Compound	Functional	Remark	Glass-limit thermal conductivity at room temperature from Cahill's formula [W m-1 K-1]	Cahill-Pohl lower limit to the thermal conductivity at high T [W m-1 K-1]	Longitudinal speed of sound [km s⁻¹]	Shear-wave velocity V_S [km s⁻¹]
amorphous B69C31 at 2.101 g/cm³	r²SCAN+rVV10	a learned potential made the glass	1.8	3.4	11.8	7.14
non-crystalline In5Ge23Te72	r²SCAN+rVV10	a learned potential made the glass; its conductivities tend to be high	0.23	0.24	2.19	1.18
amorphous Si54Zr25Al21 oxynitride with 51% N	r²SCAN+rVV10	a learned potential made the glass	1.3	1.6	7.31	4.06
non-crystalline Ge20As46Se34	r²SCAN+rVV10	a learned potential made the glass; its conductivities tend to be high	0.33	0.33	2.59	1.44
amorphous SrTiO3	r²SCAN+rVV10	a learned potential made the glass	0.85	0.95	5.01	2.59
non-crystalline 55Ta2O5·7.8GeO2·37.2TeO2	r²SCAN+rVV10	a learned potential made the glass	0.71	0.76	3.82	2.13
non-crystalline 35.1In2O3·48.6SnO2·16.2GeO2	r²SCAN+rVV10	a learned potential made the glass	0.92	1.0	5.07	2.54
non-crystalline 53.3HfO2·24.4TiO2·11.1La2O3·11.1BaO	r²SCAN+rVV10	a learned potential made the glass	0.81	0.88	4.61	2.32
non-crystalline Al0.68Si0.32O0.992N0.446	r²SCAN+rVV10	a learned potential made the glass	1.5	2.0	8.47	4.72
non-crystalline 71SiO2·29CaO	r²SCAN+rVV10	a learned potential made the glass	0.99	1.1	5.49	3.15
non-crystalline (In2O3)0.64(Ga2O3)0.36	r²SCAN+rVV10	a learned potential made the glass	0.95	1.1	5.16	2.64
non-crystalline Si67H33 (at.%, 2.074 g/cm3)	r²SCAN+rVV10	a learned potential made the glass	1.1	1.3	6.83	3.81